ωB97M-V/SMD//B3LYP-D4 predicts that Int2 (WO2(OH)-OWO2OH + HF, W–O cleavage, WO3 cluster model, aq.) (6 further explicit waters, etchant at 1 mol/L, a path on which the metal first binds the new group; at this point: with the bond whole and a new group other than water on the metal) has a W-O Wiberg bond order (bond to the leaving group) of 0.24, an intrinsic atomic orbital charge on the central W of 2.11 e, an intrinsic atomic orbital charge on the leaving O of -0.83 e and a W-F Wiberg bond order (new bond) of 0.57. ωB97M-V/SMD//B3LYP-D4 predicts that TS2 (WO2(OH)-OWO2OH + HF, W–O cleavage, WO3 cluster model, aq.) (3 further explicit waters, etchant at 1 mol/L, a path on which the metal first binds the new group; at this point: H transfer) has a W-O Wiberg bond order (bond to the leaving group) of 0.82, an intrinsic atomic orbital charge on the central W of 2.16 e and an intrinsic atomic orbital charge on the leaving O of -0.84 e. ωB97M-V/SMD//B3LYP-D4 predicts that TS2 (WO2(OH)-OWO2OH + H2SO4, W–O cleavage, WO3 cluster model, aq.) (3 further explicit waters, etchant at 1 mol/L, its parts already together, a path on which the metal first binds the new group; at this point: W-O forms) has a W-O Wiberg bond order (bond to the leaving group) of 0.94 and a W-O Wiberg bond order (forming bond) of 0.06.